Calculated properties

TlBi2O4Br [No. 123] by DFT-r2SCAN => elastic constant (C11) 148 GPa, elastic constant (C12) 95.6 GPa, elastic constant (C13) 32.9 GPa, elastic constant (C33) 82.4 GPa, elastic constant (C44) 4.5 GPa, elastic constant (C66) 79.8 GPa
antiperovskite Co3PdN by DFT-r2SCAN => field gradient Vzz (Co) -1.48 ×10²¹ V/m², field gradient's asymmetry (Co) 0.00, quadrupole coupling size (Co) 15.0 MHz, highest NQR line (Co) 3.22 MHz, field gradient Vzz (Pd) 0.00 ×10²¹ V/m², field gradient Vzz (N) 0.00 ×10²¹ V/m²
CaSn2O4 [Imma] by DFT-r2SCAN => bulk modulus 77 GPa
LaMgGa3 intermetallic [No. 63] by DFT-r2SCAN => nearest neighbours (Ga–Ga) 2.45 Å, nearest neighbours (Mg–Ga) 2.71 Å, nearest neighbours (La–Ga) 3.27 Å
Tl2Fe(SO4)2·6H2O [P21/c] by r2SCAN+U => mean Bader charge (Tl) 0.86 e, mean Bader charge (Fe) 1.55 e, mean Bader charge (H) 0.64 e, mean Bader charge (S) 4.06 e, mean Bader charge (O) -1.36 e
cobalt rhodium niobium oxide (CoRhNbO6) [No. 102] by r2SCAN+U => calculated whole band gap of the insulating spin 1.47 eV
Y6MnBi2 [P-62m] by r2SCAN+rVV10 => magnetic moment 0.1 μB per atom
MgZr5Al3 intermetallic [No. 193] by DFT-r2SCAN => states at the Fermi level 0.76 per eV per atom
C22H36N4O8 [P-1] by r2SCAN+rVV10 => nearest neighbours (H–N) 1.03 Å, nearest neighbours (C–H) 1.08 Å, nearest neighbours (C–O) 1.26 Å, nearest neighbours (C–N) 1.36 Å
Ca2La2Sb2N [No. 139] by r2SCAN+rVV10 => nearest neighbours (Ca–N) 2.39 Å, nearest neighbours (La–N) 2.59 Å, nearest neighbours (Ca–Sb) 3.30 Å
NiIr5 intermetallic [No. 8] by DFT-r2SCAN => states at Fermi level with spin-orbit coupling 1.15 per eV per atom, cohesive energy with spin-orbit coupling 6.02 eV/atom
TaFe5Al4 [P4/mmm] by DFT-r2SCAN => formation energy -0.2 eV per atom
aluminum tin tantalum oxide (AlSnTaO6) [No. 163] by DFT-r2SCAN => electron effective mass 0.71 electron masses
cesium lanthanum uranium selenide (Cs4La3USe8) [No. 166] by r2SCAN+rVV10 => electrons per atom (filled shells, U 5f) 3.2, band centre from the valence band top (filled shells, U 5f) -0.10 eV, electrons per atom (filled shells, Se 4p) 4.8, band centre from the valence band top (filled shells, Se 4p) -3.09 eV
C13H14O3S [No. 2] by r2SCAN+rVV10 => electron effective mass 7.40 electron masses
thallium magnesium rhodium fluoride (Tl2MgRh3F12) [No. 166] by DFT-HSE06 => sizes of the largest moments within atomic spheres (Rh) 0.26 μB